a single Pt adatom on bare tetragonal W2N(001), of the β-Mo2N type / transition-state theory on rev-vdW-DF2 (remark: the same calculation in r2SCAN+rVV10 missed its lab check on barriers; the surface is metastable, as it has a lower form) / rate per path of hopping in the second easiest direction (25 °C): 7.4e-18 s⁻¹ / rate per path of hopping in the second easiest direction (100 °C): 6.5e-12 s⁻¹ / rate per path of hopping in the second easiest direction (250 °C): 3.9e-05 s⁻¹ / rate per path of hopping in the second easiest direction (400 °C): 0.22 s⁻¹
single Si adatom on bare Si(100), with buckled dimers (p(2×2)) / transition-state theory on rev-vdW-DF2 with r²SCAN+rVV10's prefactor (remark: the same calculation in r2SCAN+rVV10 missed its lab check on barriers; the search for paths was incomplete; probably depends on the cell's size) / rate per path of hopping in the second easiest direction (25 °C): 6.4e-06 s⁻¹ / rate per path of hopping in the second easiest direction (100 °C): 0.033 s⁻¹ / rate per path of hopping in the second easiest direction (250 °C): 560 s⁻¹ / rate per path of hopping in the second easiest direction (400 °C): 120000 s⁻¹
single Au adatom on clean NiSi(010) (Pnma setting with b as the shortest axis) / transition-state theory on RPBE with r²SCAN+rVV10's prefactor (remark: the same calculation in r2SCAN+rVV10 missed its lab check on barriers; the thin slab distorts; the surface is metastable, as it has a lower form) / rate per path of hopping in the second easiest direction (25 °C): 5.2e-06 s⁻¹ / rate per path of hopping in the second easiest direction (100 °C): 0.018 s⁻¹ / rate per path of hopping in the second easiest direction (250 °C): 190 s⁻¹ / rate per path of hopping in the second easiest direction (400 °C): 32000 s⁻¹
a single Cu adatom on one layer of pseudomorphic Ru on Mo(110) / transition-state theory on PBEsol with r²SCAN+rVV10's prefactor (remark: not checked against measurements; the added element's arrangement is assumed; the prefactor is assumed, and may be tenfold off) / rate per path of hopping in the second easiest direction (25 °C): 490 s⁻¹ / rate per path of hopping in the second easiest direction (100 °C): 48000 s⁻¹ / rate per path of hopping in the second easiest direction (250 °C): 8.8e+06 s⁻¹ / rate per path of hopping in the second easiest direction (400 °C): 1.6e+08 s⁻¹
single Pt atom adsorbed on clean AlN(10-10) / transition-state theory on rev-vdW-DF2 with r²SCAN+rVV10's prefactor (remark: the same calculation in r2SCAN+rVV10 missed its lab check on barriers) / rate per path of hopping in the second easiest direction (25 °C): 1e-12 s⁻¹ / rate per path of hopping in the second easiest direction (100 °C): 8.5e-08 s⁻¹ / rate per path of hopping in the second easiest direction (250 °C): 0.034 s⁻¹ / rate per path of hopping in the second easiest direction (400 °C): 44 s⁻¹
a single Rh adatom on Cu(110) / transition-state theory on r²SCAN+rVV10 (remark: this method missed its lab check on barriers) / rate per path of hopping in the second easiest direction (25 °C): 9e-23 s⁻¹ / rate per path of hopping in the second easiest direction (100 °C): 8.1e-16 s⁻¹ / rate per path of hopping in the second easiest direction (250 °C): 6.9e-08 s⁻¹ / rate per path of hopping in the second easiest direction (400 °C): 0.0017 s⁻¹
isolated Pt adatom on Ni(110) / transition-state theory on r²SCAN+rVV10 with RPBE's prefactor (remark: this method missed its lab check on barriers) / rate per path of hopping in the second easiest direction (25 °C): 6.5e-19 s⁻¹ / rate per path of hopping in the second easiest direction (100 °C): 8.6e-13 s⁻¹ / rate per path of hopping in the second easiest direction (250 °C): 8.2e-06 s⁻¹ / rate per path of hopping in the second easiest direction (400 °C): 0.060 s⁻¹
single Rh adatom on bare wurtzite ZnO(10-10) / transition-state theory on PBEsol with r²SCAN+rVV10's prefactor (remark: the same calculation in r2SCAN+rVV10 missed its lab check on barriers) / rate per path of hopping in the second easiest direction (25 °C): 6.4e-05 s⁻¹ / rate per path of hopping in the second easiest direction (100 °C): 0.14 s⁻¹ / rate per path of hopping in the second easiest direction (250 °C): 840 s⁻¹ / rate per path of hopping in the second easiest direction (400 °C): 110000 s⁻¹
single Cu atom adsorbed on clean InP(110) / transition-state theory on r²SCAN+rVV10 (remark: this method missed its lab check on barriers) / rate per path of hopping in the second easiest direction (25 °C): 0.00022 s⁻¹ / rate per path of hopping in the second easiest direction (100 °C): 0.35 s⁻¹ / rate per path of hopping in the second easiest direction (250 °C): 1500 s⁻¹ / rate per path of hopping in the second easiest direction (400 °C): 160000 s⁻¹
a single Pd adatom on bare GaN(10-10) / transition-state theory on rev-vdW-DF2 with r²SCAN+rVV10's prefactor (remark: the same calculation in r2SCAN+rVV10 missed its lab check on barriers) / rate per path of hopping in the second easiest direction (25 °C): 0.90 s⁻¹ / rate per path of hopping in the second easiest direction (100 °C): 280 s⁻¹ / rate per path of hopping in the second easiest direction (250 °C): 190000 s⁻¹ / rate per path of hopping in the second easiest direction (400 °C): 7e+06 s⁻¹
isolated Rh adatom on W(211) / transition-state theory on r²SCAN+rVV10 with PBEsol's prefactor (remark: this method missed its lab check on barriers; the program warned about an electronic state; the slab's magnetism may be an artefact) / rate per path of hopping in the second easiest direction (25 °C): 3.4e-14 s⁻¹ / rate per path of hopping in the second easiest direction (100 °C): 4.8e-09 s⁻¹ / rate per path of hopping in the second easiest direction (250 °C): 0.0035 s⁻¹ / rate per path of hopping in the second easiest direction (400 °C): 6.3 s⁻¹
single Ge adatom on bare Ge(100), with buckled dimers (p(2×2)) / transition-state theory on PBEsol (remark: the same calculation in r2SCAN+rVV10 missed its lab check on barriers; the prefactor is assumed, and may be tenfold off) / rate per path of hopping in the second easiest direction (25 °C): 0.00013 s⁻¹ / rate per path of hopping in the second easiest direction (100 °C): 0.37 s⁻¹ / rate per path of hopping in the second easiest direction (250 °C): 3500 s⁻¹ / rate per path of hopping in the second easiest direction (400 °C): 580000 s⁻¹
single zinc atom supported on bare m-ZrO2(-111) / transition-state theory on rev-vdW-DF2 with r²SCAN+rVV10's prefactor (remark: the same calculation in r2SCAN+rVV10 missed its lab check on barriers; the prefactor is assumed, and may be tenfold off; only a scale, as the barrier is under 3 kT) / rate per path of hopping in the second easiest direction (250 °C): 1.9e+12 s⁻¹ / rate per path of hopping in the second easiest direction (400 °C): 3.2e+12 s⁻¹
a single Cu adatom on bare cubic TaN(100), distorted / transition-state theory on r²SCAN+rVV10 with rev-vdW-DF2's prefactor (remark: this method missed its lab check on barriers; the slab's magnetism may be an artefact; a soft, vacancy-free slab, unlike the real crystal) / rate per path of hopping in the second easiest direction (25 °C): 2.1e+07 s⁻¹ / rate per path of hopping in the second easiest direction (100 °C): 2.1e+08 s⁻¹ / rate per path of hopping in the second easiest direction (250 °C): 2.9e+09 s⁻¹ / rate per path of hopping in the second easiest direction (400 °C): 1.2e+10 s⁻¹